Q: What does r2SCAN give for a neutral vacant manganese site in Ta₂MnCo in P4/mmm, No. 123 (32-atom simulation cell, with respect to the elemental phases)?
A: The defect formation enthalpy ΔHf is 1.99 eV.